According to r2SCAN, Fe2Co3Al in Cmmm has a theoretical density of 7.66 g/cm^3, a formation energy with respect to competing phases of 16 meV/atom, a cohesive energy of 4.83 eV per atom and an electronic DOS g(EF) of 0.17 per eV per atom.

At the r2SCAN level, Sc6Bi5Te in P-62m shows a theoretical density of 7.29 g/cm^3, a formation energy with respect to competing phases of -6 meV/atom, a cohesive energy of 4.10 eV per atom and an electronic DOS g(EF) of 0.39 per eV per atom.

According to r2SCAN, La5CuBi3 in P63/mcm (remark: with spin-orbit coupling) has a formation energy with respect to competing phases of 43 meV/atom.

At the r2SCAN level, CsY(SeO3)2 in Pa-3 shows a formation energy per atom of -1.9 eV per atom.